Compound; System; Method; Remark; Log10 of the rate constant of the reaction from the adsorbed state in s⁻¹ (250 °C)
clean (110) surface of tungsten; "reaction HfCp(OMe)3 → C8H13HfO3* + H* (by C-H scission; HfCp(OMe)3 = (cyclopentadienyl)trimethoxohafnium) at a full inhibitor layer of acetic acid (bound by AcOH → C2H3O2* + ½ H2; 7.4 per nm²), less one molecule per cell,, A = 1.48 nm², P = 10 Pa"; transition-state theory on optB88-vdW//r2SCAN+rVV10; "not checked against measurements; with estimated vibrations"; -9.2